Calculated properties

Q: What does HSE06 give for Y₅ScP₆ (No. 12)?
A: The calculated E_gap is 0.00 eV.

Q: What does HSE06 give for Ac₂HgIO₈ (No. 12)?
A: The calculated E_gap is 0.00 eV.

Q: What does HSE06 give for CeNpN₂Te (No. 107)?
A: The calculated E_gap is 1.27 eV.

Task: estimate the HSE06 result for Zr3CN2 (P-3m1).
Answer: calculated E_gap 0.00 eV